Calculated properties

At the r²SCAN+SOC level, LaCuSi (P6₃/mmc) (-1.5% uniaxial strain along [11-20]) shows a density of electronic states g(E) within roughly 0.2 eV on either side of the Fermi level of 0.461 states/eV per atom. According to r2SCAN, In₅N₄P (R3m) (-2.25% uniaxial strain along [0001], other dimensions held) has a density of electronic states g(E) within roughly 0.2 eV on either side of the Fermi level of 0.065 states/eV per atom, an energy relative to the unstrained structure of 6.099 meV/atom and a uniaxial stress (tension positive) of -5.018 GPa.